formula & space group & case & functional & distance from Si to its farthest first-shell neighbor [Å] & avg. transverse strain ε$_T$ [%] \\
\hline
SnSi4C2Ge3 & Cm & +2% uniaxial strain along [001] & DFT (PBEsol) & 2.081 & -0.326 \\